1. gas-phase reaction CH3C(CH2)NH2 → CH2CCH2 + NH3: CCSD(T)//PBE0-D3(BJ) (remark: not checked against measurements) reaction enthalpy at 298 K 127.7 kJ/mol
2. amorphous In-Ga-Zn oxide (In:Ga:Zn = 2:1:1), O atom (bonded to 2 In and 1 Ga; 2.94 Å from the defect) at interstitial H (charge +1; as a hydroxyl; nearest metals Ga at 2.4 Å, In at 2.7 Å, In at 2.8 Å, Ga at 2.9 Å and Zn at 3.0 Å): r²SCAN (remark: such values missed their lab check; a learned potential made the glass) quadrupole coupling C_Q of ¹⁷O 5.12 MHz, field-gradient asymmetry η 0.63
3. C at the (21-31) twin boundary in hcp Ru, interstitial, 3.21 solute atoms per nm²: LAK + Landauer transport (remark: the same calculation in r2SCAN missed its lab check on pure metals' clean boundaries; may not be converged) specific resistance added to the clean boundary's -0.062 fΩ m², specific resistance 0.717 fΩ m², mean electron reflection probability 52.1 %, Landauer conductance per area 0.7270 ×10¹⁵ S/m²
4. [1-10] Σ3 asymmetric tilt GB of face-centered cubic Ag, boundary plane (22-1)/(001): r²SCAN (remark: this method missed its lab check) grain boundary energy 0.368 J/m², excess volume per area 0.22 Å
5. In-Zn-O in the amorphous phase (In:Zn at. ratio 1:3), O atom (neighbours Zn at 1.97 Å (which has 4 O), Zn at 2.03 Å (4 O), Zn at 2.15 Å (4 O), In at 2.19 Å (4 O); 3.52 Å from the defect) at an O vacancy (charge +1; the missing O was bonded to 2 In and 1 Zn; nearest metals Zn at 1.8 Å, In at 2.2 Å, In at 2.3 Å, Zn at 3.2 Å and Zn at 3.3 Å): HSE06 on r2SCAN geometries (remark: a learned potential made the glass; it may ionize in a larger cell; this form is never the stable one in HSE06) net s spin on the atom (in its PAW sphere) 0.005 electrons, net p spin on the atom (in its PAW sphere) 0.057 electrons
6. SiO<sub>2</sub>(101) surface in the α-cristobalite phase with a silanol number of 4.9 OH/nm² (single silanols), etch step (*O)3SiF + HCOOH(g) → (*O)2SiF(OCHO) + *OH (HCOOH breaking the Si-O back bond), 1.63 nm² cell: HSE06-D3(BJ)//r2SCAN+rVV10 (remark: not checked against measurements) adsorption energy before reaction (negative if bound) -0.69 eV, reaction energy (from the separated reactants to the product) 0.68 eV, reaction energy (from the separated reactants to the product, at the best site found) -0.02 eV
7. ion-pair production in the gas phase (e + WCl<sub>6</sub> → WCl<sub>5</sub>⁺ + Cl⁻ + e): B2GP-PLYP-D3(BJ)//ωB97X-D3(BJ) (remark: not checked against measurements) thermochemical threshold energy at 0 K 7.21 eV
8. amorphous In<sub>2</sub>O<sub>3</sub> (a-In<sub>2</sub>O<sub>3</sub>), In atom (with a share of the trapped electrons; neighbours O at 2.08, 2.11, 2.19 and 2.45 Å; nearest metal In at 2.73 Å; 3.54 Å from the defect) at interstitial H (charge -1; as a hydroxyl; nearest metals In at 2.6 Å, In at 2.7 Å, In at 2.8 Å, In at 2.9 Å and In at 3.0 Å): r²SCAN (remark: such values missed their lab check, which had only other elements; a learned potential made the glass; metals trap two of the electrons, and in HSE06 such forms are almost never as stable as charge +1; includes a lasting rearrangement of the glass) quadrupole coupling C_Q of ¹¹⁵In -292 MHz, field-gradient asymmetry η 0.48